Calculated properties

With DFT-HSE06, we obtain for Ge1 Hf1 O4 (space group P4/nbm) a calculated Eg^dir of 5.942 eV.
With SevenNet-0 (machine-learned potential), we obtain for the (101̄0) facet of F6 K2 U1 (space group P6̄2m) (5.7-Å-thick slab) a surface energy of 0.32 J/m².
With r2SCAN+D4, we obtain for a neutral Cl vacancy (V_Cl) (site 1 of 2) in Ba1 Cl4 Zn1 (space group Pbcn) (24-atom cell, chemical potentials of the pure elements) (remark: doubtful: it includes the strain energy of another functional's geometry) an energy of formation of 4.17 eV.
With r2SCAN+rVV10, we obtain for CuSnS3 (space group P21/m) a density of states within about 0.4 eV of the Fermi energy of 0.311 states/eV per atom.
With DFT-HSE06, we obtain for the (110) facet of As1 P1 Sr2 Zn1 (space group Cmc2₁) (12.2-Å-thick slab) a mean nearest-neighbour distance of 2.637 Å, a film thickness measured between the outermost atomic centers of 12.12 Å and a minimum nearest-neighbour distance of 2.356 Å.
With DFT-HSE06, we obtain for the (010) facet of Co6 Fe1 Mn5 (space group Cmmm) (6.0-Å-thick slab) (remark: doubtful: it includes the strain energy of another functional's geometry) a surface energy of 1.24 J/m².
With DFT-HSE06, we obtain for AuAlGeSe4 (space group C2) an electron effective mass of 0.17 m_e.
With DFT-r2SCAN, we obtain for S3 Se3 Ta4 (space group Pm) a density of states within about 0.4 eV of the Fermi energy of 0.397 states/eV per atom, an arithmetic mean of the Voigt and Reuss shear moduli of 50.49 GPa, a Hill Young's modulus EH of 125.9 GPa, a Hill-averaged Poisson ratio of 0.247, a longitudinal acoustic velocity (polycrystalline average) of 4.043 km/s and a polycrystalline transverse sound velocity of 2.345 km/s.